* ErH2 contact on AlP (001): r²SCAN specific interfacial energy 0.26 J m⁻²